We ran r2SCAN meta-GGA on intergranular diffusion of Cd along the Σ5 (310)[001] symmetrical tilt boundary in fcc Cu (remark: this method missed its lab check) and found that its diffusion activation energy along [1-30], including any defect formation is 1.72 eV.